DFT results

InAl$_2$As$_3$ in Cc, No. 9 by HSE06 with spin-orbit coupling where it matters, at 300 K -> hole density-of-states effective mass (HSE06) 0.73 m0